{"compound": "Zr3TiO8", "space_group": "P21/c", "method": "r²SCAN+rVV10", "orientation-averaged dn/dp [10⁻³ per GPa]": 1.02, "largest stress-optical coefficient [per TPa]": 8.61, "maximum acousto-optic figure of merit M2 for longitudinal waves [10⁻¹⁵ s³/kg]": 1.14, "maximum n⁷p²/(ρv) for Brillouin scattering [10⁻⁹ m² s/kg]": 139}
{"compound": "InSn2SbO8", "space_group": "C2/m", "method": "r²SCAN", "orientation-averaged dn/dp [10⁻³ per GPa]": -5.01, "largest stress-optical coefficient [per TPa]": 6.71, "maximum acousto-optic figure of merit M2 for longitudinal waves [10⁻¹⁵ s³/kg]": 3.71, "maximum n⁷p²/(ρv) for Brillouin scattering [10⁻⁹ m² s/kg]": 308.3}
{"compound": "AgAlTeSe", "space_group": "I212121", "method": "r²SCAN+rVV10", "orientation-averaged dn/dp [10⁻³ per GPa]": 5.57, "largest stress-optical coefficient [per TPa]": 54.9, "maximum acousto-optic figure of merit M2 for longitudinal waves [10⁻¹⁵ s³/kg]": 9.50, "maximum n⁷p²/(ρv) for Brillouin scattering [10⁻⁹ m² s/kg]": 421.5}
{"compound": "BaSr2AlP3", "space_group": "Cmce", "method": "r²SCAN+rVV10", "orientation-averaged dn/dp [10⁻³ per GPa]": 10.88, "maximum acousto-optic figure of merit M2 for longitudinal waves [10⁻¹⁵ s³/kg]": 5.92, "maximum n⁷p²/(ρv) for Brillouin scattering [10⁻⁹ m² s/kg]": 864}
{"compound": "Cs2P7Tl", "space_group": "Cc, monoclinic", "method": "r²SCAN+rVV10", "orientation-averaged dn/dp [10⁻³ per GPa]": 146.77, "largest stress-optical coefficient [per TPa]": 161.2, "maximum acousto-optic figure of merit M2 for longitudinal waves [10⁻¹⁵ s³/kg]": 628.45, "maximum n⁷p²/(ρv) for Brillouin scattering [10⁻⁹ m² s/kg]": 3873.2}
{"compound": "B6O13Zn4", "space_group": "I-43m, cubic", "method": "r²SCAN", "orientation-averaged dn/dp [10⁻³ per GPa]": -0.51, "largest stress-optical coefficient [per TPa]": 3.46, "maximum acousto-optic figure of merit M2 for longitudinal waves [10⁻¹⁵ s³/kg]": 0.37, "maximum n⁷p²/(ρv) for Brillouin scattering [10⁻⁹ m² s/kg]": 1.7}
{"compound": "Al3Na3O12W2", "space_group": "Ia-3d, cubic", "method": "r²SCAN", "orientation-averaged dn/dp [10⁻³ per GPa]": 1.45, "largest stress-optical coefficient [per TPa]": 3.87, "maximum acousto-optic figure of merit M2 for longitudinal waves [10⁻¹⁵ s³/kg]": 0.42, "maximum n⁷p²/(ρv) for Brillouin scattering [10⁻⁹ m² s/kg]": 33.0}
{"compound": "AlO2Tl", "space_group": "R32, rhombohedral", "method": "r²SCAN+rVV10", "orientation-averaged dn/dp [10⁻³ per GPa]": 9.94, "largest stress-optical coefficient [per TPa]": 16.1, "maximum acousto-optic figure of merit M2 for longitudinal waves [10⁻¹⁵ s³/kg]": 21.34, "maximum n⁷p²/(ρv) for Brillouin scattering [10⁻⁹ m² s/kg]": 261.2}
{"compound": "Al2BaO7Sb2", "space_group": "R32, rhombohedral", "method": "r²SCAN+rVV10", "orientation-averaged dn/dp [10⁻³ per GPa]": 10.02, "largest stress-optical coefficient [per TPa]": 11.8, "maximum acousto-optic figure of merit M2 for longitudinal waves [10⁻¹⁵ s³/kg]": 6.61, "maximum n⁷p²/(ρv) for Brillouin scattering [10⁻⁹ m² s/kg]": 218.9}
{"compound": "Ca(IO3)2 (calcium iodate)", "space_group": "P2_1, monoclinic", "method": "r²SCAN+rVV10", "orientation-averaged dn/dp [10⁻³ per GPa]": 56.31, "largest stress-optical coefficient [per TPa]": 30.01, "maximum acousto-optic figure of merit M2 for longitudinal waves [10⁻¹⁵ s³/kg]": 137.60, "maximum n⁷p²/(ρv) for Brillouin scattering [10⁻⁹ m² s/kg]": 1060.1}
{"compound": "Cl6RbV", "space_group": "C2/c, monoclinic", "method": "r²SCAN+rVV10", "orientation-averaged dn/dp [10⁻³ per GPa]": 127.57, "largest stress-optical coefficient [per TPa]": 168.8, "maximum acousto-optic figure of merit M2 for longitudinal waves [10⁻¹⁵ s³/kg]": 936.19, "maximum n⁷p²/(ρv) for Brillouin scattering [10⁻⁹ m² s/kg]": 7245}
{"compound": "CsGaTe2", "space_group": "C2/c, monoclinic", "method": "r²SCAN+rVV10", "orientation-averaged dn/dp [10⁻³ per GPa]": 113.41, "largest stress-optical coefficient [per TPa]": 80.32, "maximum acousto-optic figure of merit M2 for longitudinal waves [10⁻¹⁵ s³/kg]": 552.80, "maximum n⁷p²/(ρv) for Brillouin scattering [10⁻⁹ m² s/kg]": 3008.4}